Simulation summary

Compound  Space group  Method  Energy relative to the P-1 structure [meV/atom]
orthorhombic Al2SiO5  Cmcm  PBEsol  79.07